Compound	System	Theory	Mean O-Zr bond length to the surface [Å]	Mean Bader (QTAIM) charge of a molecule's largest adsorbed fragment [e]	Change in the cell's dipole moment from the uninhibited surface (positive if its positive end points outward) [e Å]
hydroxylated monoclinic ZrO2(-111), with 4.5 bridging OH per nm²	inhibitor layer of acetic acid (bound by AcOH + OH* → C2H3O2* + H2O), 1.33 nm² cell, 0.8 molecules per nm²	r2SCAN+rVV10	2.22	-0.75	0.18